Calculated properties

- Ca2OsO6 (space group P42/mnm), interstitial He: r²SCAN interstitial helium binding energy -0.28 eV, ΔV on adding one He atom -46.5 Å^3, total magnetic moment of the cell with one extra He atom relative to the pristine cell 0.00 Bohr magnetons
- Lu2IrO6 (space group #136), He interstitial: r²SCAN interstitial helium binding energy -0.86 eV, ΔV on adding one He atom -8.9 Å^3, total magnetic moment of the cell with one extra He atom relative to the pristine cell 0.00 Bohr magnetons
- GaHf3N2 (space group #194), He interstitial: r²SCAN interstitial helium binding energy -2.25 eV, ΔV on adding one He atom 6.1 Å^3, total magnetic moment of the cell with one extra He atom relative to the pristine cell 0.00 Bohr magnetons
- Ti7N8 (space group Fm-3m), interstitial He: r²SCAN (remark: in a cell of 15 atoms) interstitial helium binding energy -1.10 eV, ΔV on adding one He atom 2.1 Å^3
- NiSi3P4 (space group #121), He interstitial: r²SCAN interstitial helium binding energy -1.58 eV, ΔV on adding one He atom 5.1 Å^3, total magnetic moment of the cell with one extra He atom relative to the pristine cell 0.00 Bohr magnetons
- CsPd2Pt4Si4 (space group I4/mmm), interstitial He: r²SCAN (remark: in a cell of 22 atoms) interstitial helium binding energy -0.84 eV, ΔV on adding one He atom 23.4 Å^3
- GdV3O6 (space group #62), He interstitial: r²SCAN interstitial helium binding energy -0.37 eV, ΔV on adding one He atom 1.2 Å^3, total magnetic moment of the cell with one extra He atom relative to the pristine cell 0.00 Bohr magnetons
- Lu2(CN2)3 (space group #167), He interstitial: r²SCAN interstitial helium binding energy -0.09 eV, ΔV on adding one He atom 1.8 Å^3, total magnetic moment of the cell with one extra He atom relative to the pristine cell 0.00 Bohr magnetons